## Al-substituted ZnTe (F-43m, Zn-site dopant fraction 6.25%, dopant concentration 1.1×10²¹ cm⁻³), periodic array of neutral dopants, at the undoped r2SCAN+rVV10 lattice, no spin-orbit coupling
TASK on r2SCAN geometries results
remark: not checked against measurements; the sampled k-points may miss some valleys
Fermi level referenced to the CBM in the charged, jellium-compensated undoped cell with as many conduction electrons: 0.592 eV

## Zn₂SnO₄ (P₄₁₂₂) with H/(H+O) = 1.56% (7.7×10²⁰ cm⁻³), periodic array of neutral dopants, site beside 3 Zn and 1 Sn, at the undoped r2SCAN lattice, site symmetry 1, no spin-orbit coupling
LAK on r2SCAN geometries results
remark: not checked against measurements
penetration of the Fermi level into the rigid conduction band of the undoped host filled with as many electrons: 0.945 eV
g(E_F) of the undoped host in the rigid-band model at equal electron concentration: 1.5e+21 per eV per cm³

## Sn-substituted BP (F-43m, B-site dopant fraction 3.12%, dopant concentration 1.3×10²¹ cm⁻³), periodic array of neutral dopants, at the undoped r2SCAN lattice, no spin-orbit coupling
LAK on r2SCAN geometries results
remark: not checked against measurements
Fermi level referenced to the CBM in the charged, jellium-compensated undoped cell with as many conduction electrons: 0.297 eV

## Al:MgZnO₂ (Pmc2₁) at [Al] = 6.6×10²⁰ cm⁻³, i.e. 3.12% of the Mg sites, ordered alloy, periodic array of neutral dopants, at the undoped r2SCAN lattice, no spin-orbit coupling
r2SCAN results
remark: not checked against measurements
height of the Fermi level above the conduction band bottom: 0.748 eV